First-principles data

[MACE-MPA-0 (machine-learned potential)] Al1 Cu1 Mo3 Nb3 (space group R3): single-crystal elastic constant C44 = 112.3 GPa, polycrystalline Poisson's ratio ν (Hill average) = 0.299, polycrystalline P-wave velocity = 5.932 km s⁻¹, polycrystalline shear wave velocity = 3.176 km s⁻¹, ΘD (elastic) = 418.5 K
[DFT-LDA] antiperovskite Mg3NBi: single-crystal elastic constant C44 = 73.28 GPa, polycrystalline Poisson's ratio ν (Hill average) = 0.196, polycrystalline P-wave velocity = 5.351 km s⁻¹, polycrystalline shear wave velocity = 3.292 km s⁻¹, ΘD (elastic) = 422.8 K